We ran ωB97M-V/SMD//B3LYP-D4 with no outer waters on the aqueous equilibrium [ReO2(O2)(OH)(H2O)] + H2O2 ⇌ [ReO3(HO2)(H2O2)(H2O)] (ligand, in any protonation state: peroxide) (remark: not checked against measurements, and ωB97M-V/SMD's mean absolute error on binding constants is 8.1 log units) and found that its log10 of the equilibrium constant at 25 °C is -3.7 and its standard Gibbs energy of reaction at 25 °C is 21.4 kJ/mol.
We ran HSE06//r²SCAN+rVV10 on H-adsorbed Ge(100) (θ = 4.7 H/nm², clean starting surface: p(2×2), buckled dimers) (surface unit cell of 1.28 nm²) (remark: r2SCAN+rVV10 missed its lab check on level shifts) and found that its highest occupied level of the slab (relative to vacuum) is -5.10 eV and its lowest unoccupied level of the slab (relative to vacuum) is -3.87 eV.
We ran harmonic transition-state theory on RPBE//rev-vdW-DF2 on MoF5(ads) → MoF4(ads) + F(ads) on Mo(110) at a B precoverage of 23.2 nm⁻² (1.12 nm² surface supercell) (remark: the saddle has no imaginary mode on a rigid slab) and found that its log10 of the reaction probability per collision from the gas (300 °C) is -0.1.
When the surface reaction Al(Me-amd)Cl2(ads) → Al(Me-amd)Cl(ads) + Cl(ads) on IrAl(110) with Al/Ir termination (Me-amd: N,N'-dimethylacetamidinate) is calculated with rev-vdW-DF2 (remark: this method missed its lab check), the activation barrier from the adsorbed reactant is 0.34 eV and the energy of the transition state relative to the gas-phase reactant is -1.77 eV.
When YPt2B in P6222 (DFT-r2SCAN optimised crystal structure) is calculated with LAK, the ballistic conductance per area (across the (0001) plane) is 0.144 ×10¹⁵ S/m², the ballistic conductance per area (across the (10-10) plane) is 0.0984 ×10¹⁵ S/m², the ballistic conductance per area (across the (11-20) plane) is 0.0979 ×10¹⁵ S/m² and the ballistic conductance per area (across the (10-11) plane) is 0.116 ×10¹⁵ S/m².
We ran ωB97M-V/SMD//B3LYP-D4 on the aqueous cleavage of the Ge-H bond of GeH(GeH3)2-H (a cluster model of germanium) by F⁻ (3 further explicit waters, etchant at 1 mol/L, direct path with no adduct) (remark: this method missed its lab check; the change with temperature is unreliable; ωB97M-V's barriers for Ge and SiGe are far above those from measured etch rates) and found that its Gibbs energy barrier at 80 °C (largest rise from the reactants or any minimum reached first) is 186.0 kJ/mol and its log10 of the Eyring rate per bond in s⁻¹ (80 °C, 1 mol/L of etchant) is -14.7.
We ran r²SCAN+rVV10 on the reaction OH* + aniline → NHPh* + H2O (surface group's replacement) on hydroxylated m-HfO2(-111) (2.3 terminal OH nm⁻², 2.3 bridging OH nm⁻²) (surface cell area 1.31 nm²) and found that its length of the new Hf-N bond in the product is 2.11 Å.
When scission of surface-bound CH2CH into surface-bound CH2 and CH on the Ni/Si termination of NiSi(111) is calculated with RPBE//rev-vdW-DF2 (remark: not checked against measurements), the reaction energy (each species adsorbed separately) is 0.48 eV.
We ran B2GP-PLYP-D3(BJ)//ωB97X-D3(BJ) on the gas-phase dissociative ionization e⁻ + MoF4(NH2) → MoF3(NH2) + F⁺ + 2 e⁻ (remark: not checked against measurements) and found that its thermochemical threshold energy at 0 K is 22.02 eV.
We ran LDA on Sn-doped rutile TiO2 (1 Sn replacing Ti in 8 formula units) (stress-free, space group C2/m, the ideal rutile cell's axes a ≤ b, single domain at 0 K and fixed strain) (remark: the same calculation in r2SCAN+rVV10 missed its lab check; undoped rutile TiO2 comes out much too soft) and found that its mean static permittivity is 340, its static permittivity along a is 412, its static permittivity along b is 412 and its static permittivity along c is 195.
We ran r²SCAN-D4/SMD//B3LYP-D4 on the aqueous cleavage of the Ga-O bond of Ga(OH)2(H2O)-OZn(OH)(H2O)2 (a cluster model of an oxide of In, Ga, Zn or Sn, such as IGZO or ITO) by OH⁻ (3 further explicit waters, etchant at 1 mol/L, hydrolysis) (remark: this method missed its lab check; the change with temperature is unreliable; the metal has fewer neighbors than in many solids, so may react far more easily than its film; the metal may hold too few waters; ωB97M-V's barriers on metals are below measured ones; forms with a further bridge, which can be much lower, were left out) and found that its log10 of the Eyring rate per bond in s⁻¹ (80 °C, 1 mol/L of etchant) is 7.4.
When a Zn atom (bonded to 4 O; 3.24 Å from the defect) at interstitial H (charge -1; as H on metal; nearest metals Ga at 1.7 Å, Zn at 2.0 Å, Zn at 2.4 Å, Zn at 2.8 Å and Zn at 3.2 Å) in amorphous InGaZnO_x (In/Ga/Zn molar ratio 2/1/3) is calculated with HSE06 on r²SCAN geometries (remark: such values missed their lab check; a learned potential made the glass; usually not the lowest form at this charge), the quadrupole coupling C_Q of ⁶⁷Zn is 22.8 MHz.
When the gas-phase reaction GeCl3(OtBu) → GeCl3(OH) + Me2C=CH2 is calculated with transition-state theory on ωB97M(2)//PBE0-D3(BJ) (remark: not checked against measurements), the log10 of the high-pressure rate constant in s⁻¹ (200 °C) is -8.2, the log10 of the high-pressure rate constant in s⁻¹ (300 °C) is -4.3 and the log10 of the high-pressure rate constant in s⁻¹ (400 °C) is -1.6.
When the fragmentation of adsorbed SiICH3 into CH3 and SiI adspecies on Si-terminated TaSi2(10-12) is calculated with RPBE//rev-vdW-DF2 (remark: not checked against measurements), the reaction energy (each species adsorbed separately) is -0.36 eV.
When an O atom (bonded to 1 In, 1 Ga and 1 Zn; 2.88 Å from the defect) at an O vacancy holding two H (charge +2; as one H on metal and a hydroxyl; the missing O was bonded to 2 In, 1 Ga and 1 Zn; nearest metals Ga at 1.9 Å, Zn at 2.1 Å, In at 2.3 Å, In at 2.5 Å and Zn at 3.3 Å) in melt-quenched amorphous InGaZnO4 (quench rate 3 K/ps) is calculated with LAK on r²SCAN geometries (remark: such values missed their lab check; a learned potential made the glass; the sign means little, as η is near 1), the quadrupole coupling C_Q of ¹⁷O is 5.03 MHz.
We ran RPBE on Ni substituting for Al at the coincidence interface of NiAl(110) with Ru(0001) (one antisite atom per 0.93 nm², matched at 8:15 surface cells, rotated by 30°, Ru strained by -0.2% and -2.2%) (remark: the same calculation in r2SCAN missed its lab check; an idealized interface, with no sites tried inside the Ru; the conductor would break within itself first) and found that its Rice-Wang change in the work of separation per antisite atom (negative if embrittling) (antisite atom on the NiAl fracture surface) is 0.21 eV.
When the gas-phase dissociative electron attachment e⁻ + SiMe2(OMe)2 → SiMe2(OMe) + OCH3⁻ is calculated with ωB97M-V//ωB97X-D3(BJ) (remark: not checked against measurements), the thermochemical threshold energy at 0 K is 3.76 eV.
We ran r²SCAN+rVV10 on AlN (wurtzite), La content 8.33% of cation sites (film orientation (0001), -1% biaxial strain, Al44La4N48 simulation cell, one quasi-random structure) and found that its mean Bader charge of Al is 2.49 e, its mean Bader charge of La is 1.80 e and its mean Bader charge of N is -2.44 e.
We ran ωB97M-V without VV10//ωB97X-D3(BJ) on gaseous NiCl2(OMe2) (name: dichloro(dimethyl ether)nickel) (remark: not checked against measurements) and found that its mean static electronic polarizability is 12.9 Å³.
When the Te⁻ + H dissociation channel of gas-phase TeH⁻ is calculated with ωB97M-V//ωB97X-D3(BJ) (remark: not checked against measurements), the dissociation energy at 0 K is 2.80 eV.
We ran ωB97M(2)//PBE0-D3(BJ) on the gas-phase reaction [GaCl2(OtBu)]2 → 2 GaCl2(OtBu) (remark: not checked against measurements) and found that its dissociation enthalpy at 298 K is 247.4 kJ/mol.
When the gas-phase reaction SiH4 + HF → SiH3F + H2 is calculated with r²SCAN-D4//PBE0-D3(BJ) (remark: not checked against measurements; the barrier from the reactants' complex may be much higher), the activation enthalpy at 298 K (one step, from separated reactants) is 112.6 kJ/mol.
We ran PBEsol + Boltzmann transport with a constant mean free path on ScRu2 in P63/mmc (r2SCAN structure) (remark: not checked against measurements) and found that its transverse orbital magnetoresistance Δρ/ρ (averaged over three axes, with field times mean free path at 100 T nm) is 2.0 %, its transverse orbital magnetoresistance Δρ/ρ (averaged over three axes, with field times mean free path at 1000 T nm) is 51 %, its longitudinal orbital magnetoresistance Δρ/ρ (averaged over three axes, with field times mean free path at 100 T nm) is 0.91 % and its longitudinal orbital magnetoresistance Δρ/ρ (averaged over three axes, with field times mean free path at 1000 T nm) is 17 %.
We ran ωB97X-D3(BJ) on gaseous RhOCl2 (name: dichlorooxorhodium) and found that its harmonic wavenumber (mode 1 of 6 in ascending order) is 107 cm-1, its harmonic wavenumber (mode 2 of 6 in ascending order) is 114 cm-1, its harmonic wavenumber (mode 3 of 6 in ascending order) is 207 cm-1, its harmonic wavenumber (mode 4 of 6 in ascending order) is 404 cm-1, its harmonic wavenumber (mode 5 of 6 in ascending order) is 437 cm-1 and its harmonic wavenumber (mode 6 of 6 in ascending order) is 1070 cm-1.
We ran transition-state theory on CCSD(T)//PBE0-D3(BJ) on the gas-phase reaction AsH2(OiPr) → AsH2(OH) + propene (remark: not checked against measurements) and found that its log10 of the high-pressure rate constant in s⁻¹ (200 °C) is -14.5, its log10 of the high-pressure rate constant in s⁻¹ (300 °C) is -9.5 and its log10 of the high-pressure rate constant in s⁻¹ (400 °C) is -6.0.
When rutile TiO2 with 1 Ga for Ti and 1 interstitial H in 16 formula units (lowest arrangement found, stress-free, space group P1) is calculated with r²SCAN+rVV10 (remark: not checked against measurements; the rutile cell can't hold a distortion that may lower it), the effective coordination number of Ga is 6, the largest displacement of Ga from its ideal site is 0.06 Å, the largest displacement of O from its ideal site is 0.21 Å, the mean bond length of H is 0.979 Å, the shortest bond of H is 0.979 Å and the effective coordination number of H is 1.
When aqueous [BiF3(H2O)2] (distorted square pyramidal, singlet) is calculated with ωB97M-V/SMD//B3LYP-D4 with no outer waters, the intrinsic atomic orbital charge on Bi is 1.90 e, the mean intrinsic atomic orbital charge per F ligand is -0.70 e, the mean intrinsic atomic orbital charge per water ligand is 0.10 e and the intrinsic atomic orbital charge on the most positive H is 0.427 e.
We ran PBE0-D3(BJ)//ωB97X-D3(BJ) on the gas-phase ligand exchange Ru(C2H5)Cp(CO)2 + AlI3 → RuCpI(CO)2 + Al(C2H5)I2 (remark: not checked against measurements) and found that its activation enthalpy at 298 K (from separated reactants, singlet path) is 13.2 kJ/mol.
When BHN(C(CH3)(NCH3))(CH3)/Ni(111) is calculated with rev-vdW-DF2, the net Bader charge on the adsorbate is -0.05 e, the work function change on adsorption (one adsorbate per 0.85 nm²) is -1.95 eV and the highest harmonic wavenumber of the adsorbate is 3070 cm-1.
When a 4-atom Ti cluster on α-cristobalite SiO2(101) with 4.9 F per nm² (lowest heaped or upright form) is calculated with r²SCAN+rVV10, the shortest Ti-Ti distance within the cluster is 2.38 Å, the shortest distance to a surface F atom is 2.04 Å, the net Hirshfeld spin moment on the cluster is 4.0 μB and the adhesion energy against the free cluster frozen in this shape (positive if bound) is 3.04 eV.
We ran HSE06 on RhPb2 in I4/mcm (r2SCAN structure) and found that its product ρλ of resistivity and mean free path (constant mean free path, along a) is 13.9 ×10⁻¹⁶ Ω m², its product ρλ of resistivity and mean free path (constant mean free path, along c) is 20.6 ×10⁻¹⁶ Ω m² and its product ρλ of resistivity and mean free path (constant mean free path, from the conductivity's mean over directions) is 15.6 ×10⁻¹⁶ Ω m².
When SiCl4 adsorbed on freestanding monolayer h-BN (molecular adsorbate, areal density 0.74 nm⁻²) is calculated with rev-vdW-DF2//r²SCAN+rVV10 (remark: not checked against measurements), the adsorption energy (negative if bound) is -0.35 eV.